When the (11-20) face of AuCsF6 [No. 166] (4.0 Å film) is calculated with r2SCAN, the surface energy per unit area is 0.10 J/m². When the (010) face of Hf5C4N [No. 71] (9.2 Å film) is calculated with HSE06 (remark: doubtful: it includes the strain energy of another functional's geometry), the surface energy per unit area is 1.82 J/m². When CuBa2O4 [No. 139] is calculated with vdW-DF3-opt2, the near-Fermi-level density of states (DOS, window half-width ≈ 0.4 eV) is 0.649 states/eV per atom. When an ultrathin sheet of P [No. 164] (2 layers) is calculated with HSEsol, the computed VBM–CBM gap is 1.82 eV. In the lab, P (black phosphorus (phosphorene), Cmce) shows a band gap of 2.0 eV (monolayer, direct, approximate). When ordered AgGaTe0.5Se1.5 [No. 42] is calculated with PET-MAD-S 1.6 (machine-learned potential), the GH is 16.76 GPa, the VRH-averaged elastic modulus E is 45.24 GPa, the frequency of the highest optical mode at Γ in the computed cell is 248.7 cm⁻¹, the energy relative to the composition-weighted average of AgGaTe2 and AgGaSe2 in their P-4m2 forms is 6.322 meV per atom, the polycrystalline Poisson's ratio ν (Hill average) is 0.350 and the longitudinal wave velocity of the polycrystalline aggregate is 3.563 km s⁻¹. When the (10-10) face of Zn3AuMg4 [No. 166] (6.6 Å film) is calculated with HSE06, the electron work function is 3.94 eV. When ZnMn2O6 [No. 162] is calculated with PET-OMat-S (machine-learned potential) (remark: without LO-TO splitting), the highest phonon wavenumber at q = 0 (without LO–TO splitting) is 605 cm⁻¹. When a neutral H interstitial defect in SnThK2Se4 [No. 10] (32-atom cell, from the pure elements) is calculated with HSE06 (remark: doubtful: it includes the strain energy of another functional's geometry), the defect formation energy is 1.89 eV. We ran r2SCAN on a neutral vacant Cl site in TlLiCs2Cl6 [No. 225] (30-atom cell) and found that its largest local spin magnetic moment μ_spin is 0.297 μ_B. When the (010) surface of alpha-RuP4 [P21/c] (9.3 Å film) is calculated with HSEsol (remark: doubtful: it includes the strain energy of another functional's geometry), the surface energy per unit area is 2.18 J/m². We ran optPBE-vdW on a thin (100)-oriented layer of Ta4N5 (about 14 Å thick, with O for the outermost N) and found that its computed VBM–CBM gap is 0.00 eV. We ran r²SCAN+SOC on W substituting for Ti in epsilon-Ti2N (1 in 16) and found that its near-Fermi-level density of states (DOS, window half-width ≈ 0.4 eV) is 0.466 states/eV per atom. When the (100) face of ordered Mg0.4Cd0.6Se0.4Te0.6 [No. 119] (8.9 Å film) is calculated with r²SCAN+D4, the electron affinity is 3.82 eV. When Cd substituting for Al (13-fold site) in TiFe2Al5 [I4/mmm] (1 in 20) is calculated with PBEsol, the near-Fermi-level density of states (DOS, window half-width ≈ 0.4 eV) is 0.820 states/eV per atom, the DOS spin polarization near EF is -34.71 %, the total spin magnetic moment of the cell is 7.521 μ_B and the largest local spin magnetic moment μ_spin is 1.521 μ_B. When SnPb4Te5 [No. 139] is calculated with GAM (remark: doubtful: it includes the strain energy of another functional's geometry), the E_f is -0.23 eV atom⁻¹. We ran r2SCAN on Al substituting for Zn in InZn2AgSc4 [No. 166] (1 in 8) and found that its near-Fermi-level density of states (DOS, window half-width ≈ 0.4 eV) is 0.738 states/eV per atom. We ran MS0 on the (010) face of AlBiTe3 [No. 11] (12.4 Å film) and found that its computed minimum direct band gap is 1.220 eV. We ran r2SCAN on Co4AuNa3O8 [No. 44] and found that its CBM effective mass is 0.98 m₀. We ran r2SCAN on Re substituting for Ru in CsCl-type AlRu (1 in 16) and found that its lattice parameter a is 2.987 Å, its average bond length at the dopant site (8 nearest neighbors) is 2.659 Å and its per-atom volume change ΔV/V0 is 0.425 %. We ran PBEsol on the (11-20) face of Ni4PdCo2 [No. 166] (6.3 Å film) and found that its magnetic moment per atom is 0.98 μB per atom. We ran HSE06 on the (100) face of SnCs2Br4I2 [No. 139] (4.0 Å film) and found that its electron affinity is 4.27 eV. When Pd substituting for Ti in B11 AuTi [No. 129] (1 in 16) is calculated with BEEF-vdW (remark: doubtful: it includes the strain energy of another functional's geometry), the ΔE_sub is 0.80 eV. We ran r2SCAN on the (100) face of TaZrC2 [No. 129] (9.6 Å film) and found that its computed VBM–CBM gap is 0.00 eV. When In substituting for Sn in SnSrF6 [No. 225] (1 in 4) is calculated with r²SCAN+rVV10, the total spin magnetic moment of the cell is 0.986 μ_B and the largest local spin magnetic moment μ_spin is 0.154 μ_B.